| Formula | Symmetry | System | Theory | Remark | Result |
|---|---|---|---|---|---|
| Ti₃NbAl₂C₂ | No. 156 | neutral Nb antisite on the Ti site (Nb_Ti) (site 3 of 3), simulation box of 32 atoms | LDA | - | N(E) within ~0.4 eV of EF 0.368 states/eV per atom |
| NbAu₄(101) | No. 139 | 11.4 Å thick | r2SCAN+SOC | doubtful: it includes the strain energy of another functional's geometry | surface energy per unit area 1.51 J/m^2 |